DFT results

crystal & symmetry & case & theory & remark & result \\
\hline
GaAs & - & B_Ga–N_As pair & DFT-HSE06 & B_Ga–N_As(-2) has rearranged away from the named sites & metastable (-/2-) thermodynamic transition level above the valence band edge 0.45 eV; metastable (-/2-) thermodynamic transition level below the conduction band edge 0.90 eV \\
orthorhombic ZrSrO3 & No. 62 & V_O, crystallographic site 4c, frac. coords. [0.48, 0.25, 0.57] & DFT-HSE06 & further charges may be stable & ZPL energy for hole capture by the +1 charge state 3.60 eV; Franck–Condon shift for hole capture at charge +1 1.02 eV; average phonon energy for hole capture in charge state +1 56 meV; lower limit on the Huang–Rhys factor for hole capture by a center of charge +1 18.4; classical hole capture barrier (q = +1) 1.63 eV; free-to-bound emission peak (radiative hole capture, initial q = +1) 2.58 eV \\
(011) AgC2N3 surface & No. 62 & terminated by CN2 over AgC & r²SCAN+rVV10 & - & surface formation energy 0.2 J/m² \\
(10-11) Sr7ZrB6O18 surface & No. 148 & terminated by Sr over O, from the bulk band edges & DFT-r2SCAN & - & electron affinity 0.2 eV \\
InBiTeS2 & No. 11 & H_i & DFT-HSE06 & - & (+/-) thermodynamic transition level above the valence band edge 1.50 eV; (+/-) thermodynamic transition level below the conduction band edge 0.11 eV \\
Sc2CaO4 & No. 63 & Zr_Sc, in the growth limit that most favours this defect & r²SCAN with HSE06 band edges & further charges may be stable & formation energy for EF in the middle of the band gap -1.60 eV \\
Ti1−xRex (x = 0.25) & No. 194 & random solid solution & DFT-r2SCAN & The cell didn't keep the structure that is given, since the atoms of one kind of site moved 0.41 Å together, its atoms lie 0.40 Å (rms) from their sites and it was strained by 11%, so its values are those of a distorted form & average Ti–Ti bond length 2.93 Å; ⟨Ti–Re⟩ bond length 2.85 Å; average Re–Re bond length 2.90 Å \\
Cu2ScGaO4 & P-3m1 & interstitial H, in the growth that favours it most & r²SCAN with HSE06 band edges & - & formation energy for EF in the middle of the band gap 1.71 eV \\
Na2CuH3 & Cmce & Mg on Cu's site & r²SCAN with HSE06 band edges & - & ZPL energy for hole capture by the 0 charge state 2.65 eV; Franck–Condon shift for hole capture at charge 0 0.93 eV; average phonon energy for hole capture in charge state 0 104 meV; lower limit on the Huang–Rhys factor for hole capture by a center of charge 0 8.9; classical hole capture barrier (q = 0) 0.79 eV; free-to-bound emission peak (radiative hole capture, initial q = 0) 1.72 eV \\
In2AgSbTe2 & No. 36 & O_Sb & DFT-HSE06 & further charges may be stable & (+/-) thermodynamic transition level above the valence band edge 0.25 eV; (+/-) thermodynamic transition level below the conduction band edge 0.22 eV \\
(001) V2MnAg2SrO8 surface & No. 15 & terminated by half a plane of SrO2 over V, O, AgO, O, Mn, O, AgO, O, V, SrO2 and V, from the bulk band edges & r²SCAN+U & - & electron affinity 2.7 eV \\
K4GeSe4 & No. 218 & Al_Ge, crystallographic site 6c, frac. coords. [0.25, 0.5, 0] & r²SCAN+rVV10 with HSE06 band edges & - & luminescence band width at room temperature for capture of an electron by the defect with charge 0 0.53 eV \\
Zn(BF4)2 & C2/c & (110) surface, ending in F over B, from the bulk band edges & r²SCAN+rVV10 & - & IP 10.8 eV \\
(100) C8H9CoNO6 surface & No. 2 & terminated by H (out of CH) over O, H, H, O, H, HN, O, CoH, C (out of CH) and HO & r²SCAN+rVV10 & - & site-projected magnetic moment of the outermost Co atoms 2.54 Bohr magnetons \\
(110) InNi2Zr2 surface & No. 127 & terminated by half a plane of In over Zr & DFT-r2SCAN & - & work function φ 4.2 eV \\
(001) TiSe3 surface & No. 11 & terminated by 2 Se over Ti & r²SCAN+rVV10 & - & surface formation energy 0.2 J/m² \\
(20-1) In2Cu2Te3S surface & No. 5 & terminated by Te over In, Te and In, from the bulk band edges & DFT-HSE06 & - & electron affinity 4.2 eV \\
baghdadite (ZrCa3Si2O9) & - & V_O, Wyckoff position 4e at (0.34, 0.61, 0.02) & r²SCAN with HSE06 band edges & - & (2+/+) thermodynamic transition level above the valence band edge 3.84 eV; (2+/+) thermodynamic transition level below the conduction band edge 2.49 eV; (+/0) thermodynamic transition level above the valence band edge 4.84 eV; (+/0) thermodynamic transition level below the conduction band edge 1.49 eV; (0/-) thermodynamic transition level above the valence band edge 5.57 eV; (0/-) thermodynamic transition level below the conduction band edge 0.76 eV \\
beta-Ga2O3 & No. 12 & In_Ga–N_O pair & DFT-r2SCAN & - & (+/0) thermodynamic transition level above the valence band edge 0.57 eV; (0/-) thermodynamic transition level above the valence band edge 1.64 eV \\
Y3Si2O8Cl & Pnma & (110) surface, ending in 2 O (out of O3Cl) over OCl (out of O3Cl) and O & DFT-r2SCAN & - & surface formation energy 1.1 J/m² \\
(210) PtNbGe surface & No. 62 & terminated by Ge over Nb & DFT-r2SCAN & - & work function φ 4.7 eV \\
Zn2CdMgSe4 & No. 121 & Li_Mg & DD-RSH-CAM & further charges may be stable & (+/-) thermodynamic transition level above the valence band edge 0.63 eV; (+/-) thermodynamic transition level below the conduction band edge 2.45 eV \\
SrMoSiO5 & C2/c & (11-1) surface, ending in Sr over O, from the bulk band edges & r²SCAN+U & - & IP 3.8 eV \\
Zr3S & Cmcm & (001) surface, ending in half a plane of ZrS over Zr & DFT-r2SCAN & - & tensile surface stress τ averaged over in-plane directions 1.3 N/m \\
L10 CuNi & - & neutral V_Ni, Ni-rich regime & DFT-r2SCAN & - & E_f 1.1 eV \\
Zr2WO12P2 & No. 60 & C_O, on the 8d position, fractional coordinates 0.07, 0.35, 0.87 & r²SCAN with HSE06 band edges & - & number of singly occupied orbitals in the +4 charge state 0.00; number of singly occupied orbitals in the +3 charge state 1; number of singly occupied orbitals in the +2 charge state 0.00; number of singly occupied orbitals in the +1 charge state 1; number of singly occupied orbitals in the 0 charge state 2; number of singly occupied orbitals in the -1 charge state 1 \\
In4Ba & No. 139 & dilute Mo impurity & DFT-r2SCAN & it replaces In & enthalpy of solution at saturation 2.18 eV; solute misfit volume -11.3 Å³ per solute atom; impurity moment μ_imp 2.3 Bohr magnetons \\
(101) GaPd4Mg3 surface & No. 139 & terminated by Pd over Ga & DFT-r2SCAN & - & work function φ 4.6 eV \\
Sb2AsS2 & No. 12 & H_i & r²SCAN+rVV10 with HSE06 band edges & - & (+/0) thermodynamic transition level above the valence band edge 0.64 eV; (+/0) thermodynamic transition level below the conduction band edge 0.00 eV \\
PaNBr & R-3m & - & r²SCAN+rVV10 & - & ΔEf -2.0 eV per atom \\
Sr7HfB6O18 & No. 148 & N_O, Wyck. 18f, x/a = 0.04, y/b = 0.16, z/c = 0.38 & DD-RSH-CAM & - & (+/0) thermodynamic transition level above the valence band edge 2.04 eV; (+/0) thermodynamic transition level below the conduction band edge 6.25 eV; (0/-) thermodynamic transition level above the valence band edge 3.95 eV; (0/-) thermodynamic transition level below the conduction band edge 4.33 eV \\
In2Ca3As4 & No. 58 & V_Ca, at (x, y, z) = (0.28, 0.2, 0), Wyckoff 4g & DFT-HSE06 & - & (0/-) thermodynamic transition level above the valence band edge 0.01 eV; (0/-) thermodynamic transition level below the conduction band edge 0.86 eV; (-/2-) thermodynamic transition level above the valence band edge 0.04 eV; (-/2-) thermodynamic transition level below the conduction band edge 0.83 eV \\